Computed values

According to rev-vdW-DF2, Al(N(CH3)2)3 adsorbed on Al/Ni-terminated NiAl(110) precovered with 4.3 N(CH3)2 per nm² (1.64 nm² of surface per periodic cell) (remark: the search may have missed a lower arrangement of the layer) has a Al-N bond length within the adsorbate of 1.79 Å and a C-N bond length within the adsorbate of 1.45 Å.